Q: What does HSE06 + spin-orbit coupling give for In0.75Ga0.25As0.8125P0.1875/In0.375Ga0.625As0.8125P0.1875 on In0.5Al0.5As(001)?
A: The CBO (In0.375Ga0.625As0.8125P0.1875 − In0.75Ga0.25As0.8125P0.1875) is 0.133 eV, the VBO (In0.75Ga0.25As0.8125P0.1875 − In0.375Ga0.625As0.8125P0.1875) is -0.0153 eV, the calculated energy gap of In0.75Ga0.25As0.8125P0.1875 is 0.633 eV and the calculated energy gap of In0.375Ga0.625As0.8125P0.1875 is 0.751 eV.

Q: What does HSE06 + spin-orbit coupling give for the In0.4375Ga0.5625As/In0.4375Al0.1875Ga0.375As0.875Sb0.125 heterojunction, strained to In0.375Al0.625As (001)?
A: The CBO (In0.4375Al0.1875Ga0.375As0.875Sb0.125 − In0.4375Ga0.5625As) is 0.222 eV, the VBO (In0.4375Ga0.5625As − In0.4375Al0.1875Ga0.375As0.875Sb0.125) is -0.119 eV, the calculated energy gap of In0.4375Ga0.5625As is 0.719 eV and the calculated energy gap of In0.4375Al0.1875Ga0.375As0.875Sb0.125 is 0.822 eV.

Task: estimate the a dielectric-dependent hybrid + spin-orbit coupling result for the SrZr0.75Sn0.25O3/Ba0.5Ca0.5Zr0.25Hf0.75O3 heterojunction, strained to SrZr0.75Sn0.25O3 (001) (remark: this method failed a lab check: barrier for electrons).
Answer: CBO (Ba0.5Ca0.5Zr0.25Hf0.75O3 − SrZr0.75Sn0.25O3) -0.304 eV

Q: What does HSE06 + spin-orbit coupling give for the Zn0.625Cd0.375Te/Zn0.75Cd0.25S0.1875Se0.125Te0.6875 heterojunction, strained to Zn0.75Cd0.25Te (001)?
A: The CBO (Zn0.75Cd0.25S0.1875Se0.125Te0.6875 − Zn0.625Cd0.375Te) is -0.324 eV, the VBO (Zn0.625Cd0.375Te − Zn0.75Cd0.25S0.1875Se0.125Te0.6875) is 0.156 eV, the calculated energy gap of Zn0.625Cd0.375Te is 1.62 eV and the calculated energy gap of Zn0.75Cd0.25S0.1875Se0.125Te0.6875 is 1.45 eV.

Task: estimate the HSE06 + spin-orbit coupling result for the Al0.6875Ga0.3125As/Al0.0625Ga0.9375As heterojunction, strained to GaAs (001).
Answer: CBO (Al0.0625Ga0.9375As − Al0.6875Ga0.3125As) -0.220 eV, VBO (Al0.6875Ga0.3125As − Al0.0625Ga0.9375As) -0.361 eV, calculated energy gap of Al0.6875Ga0.3125As 1.95 eV and calculated energy gap of Al0.0625Ga0.9375As 1.37 eV

Q: What does HSE06 + spin-orbit coupling give for GaAs0.125Sb0.875/In0.25Ga0.75As0.8125Sb0.1875 on InP(001)?
A: The CBO (In0.25Ga0.75As0.8125Sb0.1875 − GaAs0.125Sb0.875) is -0.651 eV, the VBO (GaAs0.125Sb0.875 − In0.25Ga0.75As0.8125Sb0.1875) is 0.550 eV, the calculated energy gap of GaAs0.125Sb0.875 is 0.659 eV and the calculated energy gap of In0.25Ga0.75As0.8125Sb0.1875 is 0.558 eV.

Task: estimate the HSE06 + spin-orbit coupling result for the GaSb/In0.75Ga0.25As0.4375Sb0.5625 heterojunction, strained to In0.75Ga0.25As0.4375Sb0.5625 (001).
Answer: CBO (In0.75Ga0.25As0.4375Sb0.5625 − GaSb) -0.454 eV, VBO (GaSb − In0.75Ga0.25As0.4375Sb0.5625) 0.249 eV, calculated energy gap of GaSb 0.316 eV and calculated energy gap of In0.75Ga0.25As0.4375Sb0.5625 0.111 eV

Task: estimate the HSE06 + spin-orbit coupling result for InP/InAs0.75P0.25 on InP(001).
Answer: CBO (InAs0.75P0.25 − InP) -0.353 eV, VBO (InP − InAs0.75P0.25) -0.461 eV, calculated energy gap of InP 1.38 eV and calculated energy gap of InAs0.75P0.25 0.570 eV